With harmonic transition-state theory on rev-vdW-DF2, we obtain for the reaction Ru(C6H6)(chd)* → Ru(C6H6)* + chd* on Al/Ru-terminated RuAl(110) (chd: 1,3-cyclohexadiene) (remark: this method missed its lab check on barriers; the path may rise further; only an estimate, as no saddle converged) a log10 of the forward rate constant in s⁻¹ (200 °C) of 0.0, a log10 of the forward rate constant in s⁻¹ (300 °C) of 2.2, a log10 of the forward rate constant in s⁻¹ (400 °C) of 3.7, a log10 of the backward rate constant in s⁻¹ (300 °C, per site at unit coverages) of -19.1 and a log10 of the reaction probability per collision from the gas (300 °C) of -5.7. With harmonic transition-state theory on RPBE//rev-vdW-DF2, we obtain for Si₂Cl₆ decomposition (Si₂Cl₆* → 2 SiCl₃*) on Si-terminated TaSi₂(10-12) predosed with 6.5 CH₃ per nm² (periodic surface cell of 1.53 square nanometres) (remark: the surface itself rearranges; the barrier may be too low, as DFT didn't follow the whole path; may be too fast, as any rise to the separated fragments isn't counted; the reactant is unbound in this method, so this means little) a log10 of the forward rate constant in s⁻¹ (200 °C) of -10.9, a log10 of the forward rate constant in s⁻¹ (300 °C) of -6.4 and a log10 of the forward rate constant in s⁻¹ (400 °C) of -3.3. With harmonic transition-state theory on r²SCAN+rVV10//rev-vdW-DF2, we obtain for Al(CH₃)₂Cl* dissociation to Al(CH₃)₂* + Cl* on the Al/Ni termination of NiAl(110), Cl-precovered at 7.5 nm⁻² (periodic surface cell of 0.94 square nanometres) (remark: the same calculation in rev-vdW-DF2 missed its lab check on clean surfaces' barriers; the layer rearranges into a higher form than its reference, and a lower one may exist; an adsorbed state may be short-lived; no saddle was found on the path; may be too fast, as any rise to the separated fragments isn't counted) a log10 of the forward rate constant in s⁻¹ (200 °C) of 3.7, a log10 of the forward rate constant in s⁻¹ (300 °C) of 5.4 and a log10 of the forward rate constant in s⁻¹ (400 °C) of 6.7. Calculations on the reaction CoCp(CO)2* → Co(cyclo[CCHCHCHCH])(CO)2* + H* on Si-terminated CoSi2(111) precovered with 6.1 Co per nm² (periodic surface cell of 1.49 square nanometres) with harmonic transition-state theory on RPBE//rev-vdW-DF2 (remark: an adsorbed state may be short-lived; it may split as it lands; may be too fast, as any rise to the separated fragments isn't counted) yield a log10 of the forward rate constant in s⁻¹ (200 °C) of 7.2, a log10 of the forward rate constant in s⁻¹ (300 °C) of 8.2 and a log10 of the forward rate constant in s⁻¹ (400 °C) of 8.8. With harmonic transition-state theory on optB88-vdW//rev-vdW-DF2, we obtain for the conversion of Al(N(CH₃)₂)3* and CoCl₂* into Al(N(CH₃)₂)3Cl* and CoCl* on aluminum/cobalt-terminated CoAl(110) (remark: the same calculation in rev-vdW-DF2 missed its lab check on barriers; the program warned about an electronic state; the barrier may be far too high, as the path may not begin at the reactant's lowest pose) a log10 of the forward rate constant in s⁻¹ (200 °C, per site at unit coverages) of 3.0, a log10 of the forward rate constant in s⁻¹ (300 °C, per site at unit coverages) of 4.7, a log10 of the forward rate constant in s⁻¹ (400 °C, per site at unit coverages) of 5.8 and a log10 of the backward rate constant in s⁻¹ (300 °C, per site at unit coverages) of 6.5. With harmonic transition-state theory on r²SCAN+rVV10//rev-vdW-DF2, we obtain for N₂H₄(ads) → NH₂NH(ads) + H(ads) on Ir(111) with 1.9 nm⁻² of preadsorbed hexafluoroacetylacetonate (1.61 nm² cell, hfac: hexafluoroacetylacetonate) (remark: the same calculation in rev-vdW-DF2 missed its lab check on clean surfaces' barriers; the barrier may be too high, as the path starts above the reactants' lowest state) a log10 of the forward rate constant in s⁻¹ (200 °C) of 1.0, a log10 of the forward rate constant in s⁻¹ (300 °C) of 3.2, a log10 of the forward rate constant in s⁻¹ (400 °C) of 4.7 and a log10 of the backward rate constant in s⁻¹ (300 °C, per site at unit coverages) of 3.2. Calculations on the HCOOH* → CHOH* + O* step on the (10-15) facet of Ru precovered with 1.2 DMBD per nm² (1.69 nm² cell, dmbd: 2,3-dimethylbutadiene) with harmonic transition-state theory on r²SCAN+rVV10//rev-vdW-DF2 (remark: the same calculation in rev-vdW-DF2 missed its lab check on clean surfaces' barriers; an adsorbed state may be short-lived) yield a log10 of the forward rate constant in s⁻¹ (200 °C) of 4.4, a log10 of the forward rate constant in s⁻¹ (300 °C) of 5.9 and a log10 of the forward rate constant in s⁻¹ (400 °C) of 7.0. With harmonic transition-state theory on optB88-vdW//rev-vdW-DF2, we obtain for the reaction Rh(CH2CHCHCH2)(Cp)* → Rh(CH2CHCCH2)(Cp)* + H* on Rh(211) precovered with 1.7 (Cp) per nm² (periodic surface cell of 1.78 square nanometres) (remark: the same calculation in rev-vdW-DF2 missed its lab check on clean surfaces' barriers; the layer rearranges into a higher form than its reference, and a lower one may exist; the search may have missed a lower arrangement of the layer; may be too fast, as any rise to the separated fragments isn't counted) a log10 of the forward rate constant in s⁻¹ (200 °C) of 5.3, a log10 of the forward rate constant in s⁻¹ (300 °C) of 6.5, a log10 of the forward rate constant in s⁻¹ (400 °C) of 7.4 and a log10 of the reaction probability per collision from the gas (300 °C, if the layer doesn't block it) of 0.0. Calculations on the reaction Zr(CH3O)(MeCp)2(CH3)* + H* → Zr(CH3O)(MeCp)2* + CH4* on Al-terminated D023-ZrAl3(110) with harmonic transition-state theory on rev-vdW-DF2 (remark: this method missed its lab check on barriers) yield a log10 of the forward rate constant in s⁻¹ (200 °C, per site at unit coverages) of 4.4, a log10 of the forward rate constant in s⁻¹ (300 °C, per site at unit coverages) of 5.7, a log10 of the forward rate constant in s⁻¹ (400 °C, per site at unit coverages) of 6.6 and a log10 of the backward rate constant in s⁻¹ (300 °C, per site at unit coverages) of -4.5. With harmonic transition-state theory on rev-vdW-DF2, we obtain for the reaction cyclo[CCH(O)CHCHCH]* + O* → cyclo[C(O)CCHCHCH]* + OH* on Cu(111) (remark: this method missed its lab check on barriers) a log10 of the forward rate constant in s⁻¹ (200 °C, per site at unit coverages) of 8.4, a log10 of the forward rate constant in s⁻¹ (300 °C, per site at unit coverages) of 9.3, a log10 of the forward rate constant in s⁻¹ (400 °C, per site at unit coverages) of 9.9 and a log10 of the backward rate constant in s⁻¹ (300 °C, per site at unit coverages) of 1.5. Calculations on HCOOH(ads) → HCOO(ads) + H(ads) on Mo(110) at a CO precoverage of 10.7 nm⁻² (periodic surface cell of 1.12 square nanometres) with harmonic transition-state theory on RPBE//rev-vdW-DF2 (remark: the reactant is unbound in this method, so this means little) yield a log10 of the forward rate constant in s⁻¹ (200 °C) of 4.7, a log10 of the forward rate constant in s⁻¹ (300 °C) of 6.2 and a log10 of the forward rate constant in s⁻¹ (400 °C) of 7.3. Calculations on SiBrI* → SiI* + Br* on the Si/Ti-terminated C54-TiSi₂(131) surface (lattice parameters a < b < c) with harmonic transition-state theory on r²SCAN+rVV10//rev-vdW-DF2 (remark: the same calculation in rev-vdW-DF2 missed its lab check on barriers; a bond is so stretched that an adsorbate may be little more than its pieces; further bonds break past the saddle) yield a log10 of the forward rate constant in s⁻¹ (200 °C) of 12.2, a log10 of the forward rate constant in s⁻¹ (300 °C) of 12.2 and a log10 of the forward rate constant in s⁻¹ (400 °C) of 12.2. Calculations on H loss from cyclo[CH₂CH₂CH₂CH₂CH₂CH₂]* to the surface, giving cyclo[CH₂CH₂CH₂CH₂CH₂CH]* + H*, on Pt(111) with harmonic transition-state theory on RPBE//rev-vdW-DF2 (remark: the reactant is unbound in this method, so this means little) yield a log10 of the forward rate constant in s⁻¹ (200 °C) of 3.9, a log10 of the forward rate constant in s⁻¹ (300 °C) of 5.5 and a log10 of the forward rate constant in s⁻¹ (400 °C) of 6.6. Calculations on Ni(PF₃)₂* → Ni(PF₃)* + PF₃* over Ni-terminated δ-Ni₂Si (100) (b < a < c) with harmonic transition-state theory on r²SCAN+rVV10//rev-vdW-DF2 (remark: the same calculation in rev-vdW-DF2 missed its lab check on barriers; no saddle, as the path falls straight to the products) yield a log10 of the forward rate constant in s⁻¹ (200 °C) of 13.0, a log10 of the forward rate constant in s⁻¹ (300 °C) of 13.0, a log10 of the forward rate constant in s⁻¹ (400 °C) of 12.8 and a log10 of the backward rate constant in s⁻¹ (300 °C, per site at unit coverages) of 5.7. Calculations on the reaction HCN* → CH* + N* on Si/Ti-terminated Ti5Si3(0001) with harmonic transition-state theory on rev-vdW-DF2 (remark: this method missed its lab check on barriers; the program warned about an electronic state) yield a log10 of the forward rate constant in s⁻¹ (200 °C) of -3.0, a log10 of the forward rate constant in s⁻¹ (300 °C) of -0.2, a log10 of the forward rate constant in s⁻¹ (400 °C) of 1.9 and a log10 of the reaction probability per collision from the gas (300 °C) of 0.0. Calculations on the reaction Cu(hfac)(cod)* → Cu(hfac)* + cod* on Al-terminated θ-CuAl2(001) precovered with 3.8 CH3 per nm² (1.83 nm² cell, cod: 1,5-cyclooctadiene, hfac: hexafluoroacetylacetonate) with harmonic transition-state theory on RPBE//rev-vdW-DF2 (remark: the surface itself rearranges; a bond is so stretched that an adsorbate may be little more than its pieces; an adsorbed state may be short-lived; it may split as it lands; the saddle has no imaginary mode on a rigid slab; the search may have missed a lower arrangement of the layer; may be too fast, as any rise to the separated fragments isn't counted; further bonds break past the saddle) yield a log10 of the forward rate constant in s⁻¹ (200 °C) of 4.6, a log10 of the forward rate constant in s⁻¹ (300 °C) of 6.1 and a log10 of the forward rate constant in s⁻¹ (400 °C) of 7.2.